Computed values

PBEsol on HSE06 geometries gives an interstitial gold atom (Au$_{\mathrm{i}}$) in monoclinic hafnium(IV) oxide (P2$_1$/c, no. 14) (charge +2, spin 1/2, about Ci symmetry, nucleus: Au with 4 O at 2.09 to 2.10 Å and 2 Hf at 2.61 Å, part of the defect and with the most spin) (remark: transition-metal guests' couplings missed their lab check; this charge is never the stable one; the orbital term is left out, and may be large) a ¹⁹⁷Au isotropic hyperfine coupling constant of -135 MHz and a dipolar part T of the ¹⁹⁷Au hyperfine coupling (A∥ = a$_{iso}$ + 2T) of -20.6 MHz.

hybrid DFT (HSE06) predicts that an interstitial gold atom (Au$_{\mathrm{i}}$) in β-trisilicon tetranitride (charge -2, spin 1/2, about Cs symmetry, nucleus: Au with 4 Si at 2.54 to 2.68 Å and 7 N at 2.65 to 2.88 Å, part of the defect, 2.68 Å from the atom with the most spin) (remark: transition-metal guests' couplings missed their lab check; this charge is never the stable one) has a ¹⁹⁷Au isotropic hyperfine coupling constant of 276 MHz and a dipolar part T of the ¹⁹⁷Au hyperfine coupling (A∥ = a$_{iso}$ + 2T) of 2.32 MHz.

r2SCAN on HSE06 geometries predicts that substitutional gold (AuSi) in elemental silicon-I (charge +1, spin 1, about Cs symmetry, nucleus: Au with 4 Si at 2.44 to 2.47 Å, part of the defect and with the most spin) (remark: transition-metal guests' couplings missed their lab check; the ground state is unsure; the orbital term is left out, and may be large) has a ¹⁹⁷Au isotropic hyperfine coupling constant of -44.4 MHz and a dipolar part T of the ¹⁹⁷Au hyperfine coupling (A∥ = a$_{iso}$ + 2T) of -8.03 MHz.